Simulation summary

1. YNbSi4 in C2, substitutional Ta impurity at the Nb site, sublattice concentration 1/5: PET-MAD-S 1.6 (machine-learned potential) substitution energy E_sub 0.33 eV
2. AgAl in R-3m, (11-20)-oriented surface, 10.4 Å thick layer: GGA-PBE mean distance to the closest neighbouring atom 2.757 Å, z_max − z_min of the slab's atomic positions 8.793 Å, separation of the closest pair of atoms 2.690 Å